{"compound": "amorphous InGaZnO4", "system": "O atom (of a hydroxyl; neighbours Ga at 1.89 Å (which has 5 O), In at 2.08 Å (5 O); H at 1.013 Å; 1.01 Å from the defect) at interstitial H (charge +1; as a hydroxyl; nearest metals Ga at 2.5 Å, In at 2.6 Å, In at 2.7 Å, In at 2.9 Å and Ga at 2.9 Å), 1 eV broadening, energy scale calibrated to ZnO's measured peak", "method": "r²SCAN with a full core hole", "remark": "not checked against measurements; a learned potential made the glass; includes a lasting rearrangement of the glass", "O K-edge XAS peak cross-section (1st of 3 peaks) [Mb]": 0.84, "maximum cross-section σ_max of O K-edge absorption peak 2 of 3 [Mb]": 1.17, "σ_peak (O K-edge XAS, peak 3 of 3) [Mb]": 0.44}